Computed values

## interstitially incorporated Ca in amorphous La2Si2O7, charge +2, mean over cells
DFT-r2SCAN results
remark: a learned potential made the glass
Bader charge of Ca at the start of migration: 1.64 e
total spin moment at the initial state (IS) of the hop: 0.0 μ_B
nearest-neighbor distance of Ca in the initial state of migration: 2.33 Å
elastic strain energy of the glass network at the start of migration: 2.33 eV